Crystal  Space group  Case  Functional  Work function [eV]
Zr₃TaSe₈  P2/m  2D sheet, 2 layers  optB88-vdW  5.32